First-principles data

Compound; Space group; System; Method; Remark; Result; experiment
Au3Pd3Mg; P6_3/m; -; DFT-PBEsol; -; "elastic constant C33 255.9 GPa; elastic constant C44 33.91 GPa; Poisson's ratio (Hill average) 0.365; longitudinal speed of sound in a polycrystal 4.003 km/s; transverse speed of sound in a polycrystal 1.848 km/s; elastic Debye temperature 246.6 K"; -
AlRb6Sb3; P2_1/m; neutral Va_Sb defect (8-fold site), 40-atom supercell; DFT-PBEsol; -; "net spin moment of the cell 0.963 μB; largest spin moment on one atom 0.116 μB"; -
CuInLaTlCl6; R3; -; DD-RSH-CAM; -; median energy of the optical transitions 8.604 eV; -
WNb4Se10; Cm; -; r²SCAN+rVV10; -; density of states within about 0.4 eV of the Fermi level 0.589 states/eV per atom; -
Ag2CaBaTeSF2; Imm2; -; DD-r²SCANH; -; calculated band gap 2.6 eV; -
Y2NiF8; C2/m; (110) surface, 16.5 Å film; SOGGA; -; largest spin moment on one atom 1.692 μB; -
AlIn2N3 (100); I-4m2; d_slab = 10.1 Å; DFT-PBEsol; -; ionization potential 5.4 eV; -
Cs3RbPd2Se4; Cm; -; SevenNet-l3i5+D3(BJ) (machine-learned potential); -; "transverse speed of sound in a polycrystal 1.421 km/s; elastic Debye temperature 150.3 K"; -
PtHfSe3Te; Cm; atomically thin sheet, 1-layer; rVV10; -; density of states within about 0.2 eV of the Fermi level 0.294 states/eV per atom; -
Hg3SSeTe; Imm2; P_S defect, sublattice concentration 1/5; DFT-PBEsol; doubtful; "net spin moment of the cell 0.406 μB; largest spin moment on one atom 0.059 μB"; -
ordered Hf0.5Zr0.5S0.5Se1.5; Cm; atomically thin sheet, 3-layer-thick film; rVV10; doubtful; ionization potential 5.8 eV; -
RuTa3; Pm-3n; Fe_Ru defect, sublattice concentration 1/8; DFT-PBEsol; -; density of states within about 0.4 eV of the Fermi level 0.642 states/eV per atom; -
Mo4TaSe10; P1; -; rVV10; -; density of states within about 0.4 eV of the Fermi level 0.384 states/eV per atom; -
MoRu3Ni2; Amm2; -; PET-OMat-S (machine-learned potential); -; volume 13 Å³/atom; -
VRbP2S7; C2; -; DFT-PBEsol; doubtful; calculated widest gap near the Fermi level 0.489 eV; -
Zn11AuSr; P-1; neutral Va_Zn defect (next to 10 Zn), vs. pure elements, 26 atoms/cell; DFT-HSE06; doubtful: it includes the strain energy of another functional's geometry; formation energy 0.8 eV; -
Ir3MoTi4 (100); I4/mmm; d_slab = 10.9 Å; DFT-r2SCAN; -; work function 4.6 eV; -
Co2GdSi2; I4/mmm; -; DFT-HSE06; -; "density of states within about 0.4 eV of the Fermi level 0.242 states/eV per atom; largest spin moment on one atom 7.141 μB"; -
ZrAuAl2; Cmcm; -; DFT-PBEsol; -; lowest optical phonon at the zone centre (negative if imaginary) 70.82 cm⁻¹; -
rutile tin(IV) oxide; P4_2/mnm; Zr_Sn defect, sublattice concentration 1/16; DD-r²SCANH; -; "calculated widest gap near the Fermi level 4.297 eV; calculated gap between filled and empty levels 4.297 eV"; undoped SnO2 (P42/mnm): band gap 3.6 eV (bulk)
double perovskite ReLa2LiO6 (010); -; d_slab = 11.3 Å; DFT-PBEsol; doubtful: differences from other cells or methods may come from unequal k-meshes, smearings or other settings; largest spin moment on one atom 1.171 μB; -
L12 Ni3Pt; Pm-3m; -; DFT-r2SCAN; -; volume 12 Å³/atom; -
Ni8Rh4W3Nb; I4/mmm; -; DFT-HSE06; -; formation energy 0.0 eV/atom; -
AlB2-type TiB2; P6/mmm; Re substituting for Ti, 1 in 8; DFT (LDA); doubtful: it includes the strain energy of another functional's geometry; substitution energy 3.1 eV; -